Computed values

| crystal | case | method | remark | O 1s core-electron binding energy (CEBE) from the adsorbate-free substrate's vacuum level on a scale anchored to one measured line [eV] | O 1s BE shift from the substrate signal [eV] |
|---|---|---|---|---|---|
| α-cristobalite SiO2(101) surface with 4.9 single silanol groups per nm² | O atom (in C3H9O3Si; bonded to C and Si; accepting an H bond from O; one of 3 alike) of the adsorbed product of the step O-H* + SiPh(OMe)3 → O-Si(OMe)3* + C6H6, surface coverage 0.61 nm⁻² | HSE06 ΔSCF on r2SCAN+rVV10 geometries | its lab check passed, but had no case like this; the product may have lower forms | 538.49 | 0.54 |
| hydroxyl-covered monoclinic HfO2(-111) with OH densities of 2.3 nm⁻² (terminal) and 2.3 nm⁻² (bridging) | O atom (bonded to C, and to Hf of the surface; one of 2 alike) of intact adsorbed tricarbonyl(1,3-cyclohexadiene)ruthenium, surface coverage 0.76 nm⁻² | PBEsol ΔSCF on r2SCAN+rVV10 geometries | its lab check passed, but had no case like this | 538.96 | 3.62 |
| a-Al2O3 with OH coverage of 7.2 nm⁻² | surface O atom (bonded to H and 2 Al; donating an H bond to O; 2.5 Å below the adsorbate-free surface's top heavy atom) beside intact adsorbed SiH2, surface coverage 0.90 nm⁻² | PBEsol ΔSCF on r2SCAN+rVV10 geometries | its lab check passed, but had no case like this; one small patch, and a learned potential made the glass; the surface is metastable, as it has a lower form; at best metastable, as a reacted form is lower; a bond of the surface opens | 538.03 | 1.99 |